[r2SCAN+D3(BJ)] CI₃F in Pnma, at 1.5 GPa: maximum distance from C to its first-shell neighbors = 1.353 angstrom, dilatation ΔV/V = -10.69 %
[HSE06+D3] C₆H₂B₂Cl₂O₄ in P-1: maximum distance from C to its first-shell neighbors = 1.392 angstrom
[r²SCAN] Ti6C3N2 in C2/m, -3% biaxial strain in the (010) plane: maximum distance from C to its first-shell neighbors = 2.171 angstrom, relative change in the (010) interplanar spacing = 1.683 %
[rVV10] C₁₈H₁₂N₂Se₂ in P-1, at 4 GPa: maximum distance from C to its first-shell neighbors = 1.438 angstrom, dilatation ΔV/V = -13.71 %
[r²SCAN] LuScMn₄C₄ in F222, +2.4% biaxial strain in the (001) plane: maximum distance from C to its first-shell neighbors = 2.035 angstrom, relative change in the (001) interplanar spacing = -2.388 %
[r²SCAN] Hf2CN in C2/m, at 4.5 GPa: maximum distance from C to its first-shell neighbors = 2.284 angstrom, dilatation ΔV/V = -1.597 %
[r2SCAN+D3(BJ)] C₁₂H₁₂Cl₄AuN₂ in P-1, at 1.5 GPa: maximum distance from C to its first-shell neighbors = 1.441 angstrom, dilatation ΔV/V = -7.246 %
[r2SCAN+D3(BJ)] C6H8N2O2 in P21/c, at 1.5 GPa: maximum distance from C to its first-shell neighbors = 1.473 angstrom, dilatation ΔV/V = -7.784 %
[HSE06+D3] C6H4F4Br2P2 in P-1: maximum distance from C to its first-shell neighbors = 1.343 angstrom
[r²SCAN] Al₄CO₄ in Cmc2₁, +0.5% uniaxial strain along [001]: maximum distance from C to its first-shell neighbors = 1.955 angstrom, mean transverse strain ε_trans = -0.145 %
[r2SCAN+D3(BJ)] C₃H₅N₃O₈ in Cmc2₁, -1% biaxial strain in the (001) plane: maximum distance from C to its first-shell neighbors = 1.087 angstrom, relative change in the (001) interplanar spacing = 0.660 %
[r2SCAN+D3(BJ)] C₂N₂O₆S₂ in C2/c, at 6 GPa: maximum distance from C to its first-shell neighbors = 1.294 angstrom, dilatation ΔV/V = -17.87 %
[r2SCAN+D3(BJ)] C₂H₄Sb₄ in P2₁/c, +1% biaxial strain in the (010) plane: maximum distance from C to its first-shell neighbors = 2.303 angstrom, relative change in the (010) interplanar spacing = -0.632 %
[r²SCAN] Ti6C3S2 in C2/m, -2% biaxial strain in the (100) plane: maximum distance from C to its first-shell neighbors = 2.171 angstrom, relative change in the (100) interplanar spacing = 1.422 %
[GGA-PBEsol] Sr₂SiCN₄ in C2/m, -1.6% biaxial strain in the (001) plane: maximum distance from C to its first-shell neighbors = 1.240 angstrom, relative change in the (001) interplanar spacing = 3.997 %
[HSE06+D3] C₂₀H₁₄N₂ in P-1: maximum distance from C to its first-shell neighbors = 1.429 angstrom
[r2SCAN+rVV10] CSe₂ in Cmce: maximum distance from C to its first-shell neighbors = 1.694 angstrom
[r2SCAN+D3(BJ)] C₄S₆ in P2₁/c, at 6 GPa: maximum distance from C to its first-shell neighbors = 1.745 angstrom, dilatation ΔV/V = -19.56 %
[r2SCAN+D3(BJ)] chloranil (C₆Cl₄O₂), at 4.5 GPa: maximum distance from C to its first-shell neighbors = 1.475 angstrom, dilatation ΔV/V = -16.71 %
[HSE06+D3] C₁₀H₉BrClNO₂ in P2₁, at 2 GPa: maximum distance from C to its first-shell neighbors = 1.495 angstrom, dilatation ΔV/V = -9.855 %
[HSE06+D3] C₂H₆N₁₀S₂ in P-1, +1% biaxial strain in the (001) plane: maximum distance from C to its first-shell neighbors = 1.446 angstrom, relative change in the (001) interplanar spacing = -0.528 %
[HSE06+D3] C₈H₆N₂S₆ in P2₁/c, at 2 GPa: maximum distance from C to its first-shell neighbors = 1.447 angstrom, dilatation ΔV/V = -13.50 %
[r2SCAN+D3(BJ)] C₂₆H₁₆ in P-1, at 2 GPa: maximum distance from C to its first-shell neighbors = 1.453 angstrom, dilatation ΔV/V = -10.38 %
[r²SCAN] CuC₂N₃ in Pnma, at 8 GPa: maximum distance from C to its first-shell neighbors = 1.282 angstrom, dilatation ΔV/V = -22.69 %